Computed values

tetragonal TiAlN2 (001) [rock salt (100)]/orthorhombic RuGa2 (111) stack by r²SCAN+rVV10 -> closest atomic contact across the interface 2.18 angstrom, dipole-induced potential shift at the interface -2.84 eV
rock-salt protactinium nitride by r²SCAN -> V/N 15.1 A^3/atom
cubic Ar (110)/monoclinic La2Si2O7 (001) heterointerface, fit 2 by r²SCAN+rVV10 with HSE06 band edges -> hole barrier from Ar into La2Si2O7 -3.68 eV, electron barrier from La2Si2O7 into Ar -0.212 eV
tetragonal Ta2Si (211)/cubic ZnTe (100) stack by r²SCAN+rVV10 (remark: this method failed a lab check: work of separation) -> work of separation (WoS) 1.79 J/m^2
cubic Fe (110)/hexagonal RhTe (10-10) stack by r²SCAN+rVV10 -> work of separation (WoS) 2.51 J/m^2, closest atomic contact across the interface 2.55 angstrom, contact potential V_c 0.243 eV
cubic ZnTe (110)/cubic C (110) heterointerface by r²SCAN+rVV10 with HSE06 band edges -> hole barrier from ZnTe into C 0.192 eV, electron barrier from C into ZnTe -3.08 eV
hexagonal Ti2AlC (0001) contact on trigonal BaMg2P2 (10-11) by r²SCAN+rVV10 with HSE06 band edges (remark: this method failed a lab check: a barrier's change between two metals on one substrate) -> Φ_Bn -0.0532 eV, Φ_Bp 1.81 eV
cubic GeTe (110)/cubic La2Zr2O7 (110) heterointerface by r²SCAN+rVV10 with HSE06 band edges -> hole barrier from GeTe into La2Zr2O7 3.33 eV, electron barrier from La2Zr2O7 into GeTe -1.94 eV
In(101) on Mg-ended KMgF3(001) (cubic perovskite structure) by r²SCAN+rVV10 with HSE06 band edges -> Φ_Bn 4.26 eV
C2/c Y2MoO6(010) on F-43m BP(110) by r²SCAN+rVV10 with HSE06 band edges -> hole barrier from Y2MoO6 into BP -2.60 eV, electron barrier from BP into Y2MoO6 -1.22 eV
orthorhombic Cu2SnTe3 (010)/tetragonal Cu2CdGeTe4 (103) stack, fit 2 by r²SCAN+rVV10 (remark: this method failed a lab check: work of separation) -> work of separation (WoS) 0.392 J/m^2
P21/c Ba3As14(010) on Ia-3 In2O3(110) by r²SCAN+rVV10 with HSE06 band edges -> hole barrier from Ba3As14 into In2O3 2.20 eV, electron barrier from In2O3 into Ba3As14 1.36 eV
ZrO2–PbTa interface by r²SCAN (remark: a learned potential made the glass; this method failed a lab check: effective work function on HfO₂) -> eWF 4.13 eV
HfC on InP (100) by r²SCAN with HSE06 band edges (remark: this method failed a lab check: a barrier's change between two contacts on one III–V crystal; this method failed a lab check: a barrier's change between two nitrides or other such compounds on Si or Ge) -> Φ_Bn 0.166 eV, Φ_Bp 1.17 eV
Tl (0001) in contact with trigonal boria-structured B2O3 (01−11) by r²SCAN+rVV10 (remark: this method failed a lab check: a work of adhesion's change between two substrates) -> interfacial cleavage energy 0.280 J/m^2, work of adhesion (capped at twice the metal surface energy) 0.275 J/m^2, contact angle 114 deg
Si0.4375Ge0.5625/Si0.8125Ge0.1875 on Si0.5Ge0.5(001) by HSE06 + SOC -> electron barrier from Si0.4375Ge0.5625 into Si0.8125Ge0.1875 -0.358 eV, hole barrier from Si0.4375Ge0.5625 into Si0.8125Ge0.1875 0.241 eV, calculated energy gap of Si0.4375Ge0.5625 0.966 eV, calculated energy gap of Si0.8125Ge0.1875 0.849 eV